DFT results

compound  system  theory  remark  result
substrate-free Hf₀.₅Zr₀.₅O₂ film 8 cation layers thick, cut parallel to the (110) plane of the monoclinic P21/c crystal  cations ordered in alternating Hf and Zr planes, 5 H₂O per surface, in-plane cell area 38 Å²  one-shot HSE06 on r²SCAN+rVV10 orbitals and geometries  the same calculation in r2SCAN+rVV10 missed its lab check  surface energy (mean of both faces, relative to the crystal and free H2O at 0 K) -0.64 J m-2; ΔE_ads per H₂O vs. the bare slab (exothermic if negative) -0.994 eV
Si–F bond cleavage in Si(OH)₃-F by H₃PO₄ in aqueous solution  associative pathway, 3 additional explicit waters, etchant concentration 1 mol/L  LC-ωPBE-D3(BJ)/SMD//B3LYP-D4  this method missed its lab check  relative Gibbs energy of the pre-reactive complex (25 °C, separated reactants as zero) 16.9 kJ mol⁻¹; Gibbs free energy of the first transition state (Si-O bond formation) relative to the separated reactants at 25 °C 37.0 kJ mol⁻¹; ΔG of the adduct intermediate with respect to the separate reactants at 25 °C 25.3 kJ mol⁻¹; G_rel of transition state 2 (H transfer and Si–F bond rupture, 25 °C, zero at the isolated reactants) 67.2 kJ mol⁻¹; ΔG_PC relative to isolated reactants (T = 25 °C) 30.1 kJ mol⁻¹